First-principles data

compound; space group; functional; cell volume per atom [Å³ per atom]
AuHfPtZr; P4mm, No. 99; PET-OMat-S (machine-learned potential); 19.3
Cs2F5Zn; P4/mmm, No. 123; SevenNet-l3i5 (machine-learned potential); 22.8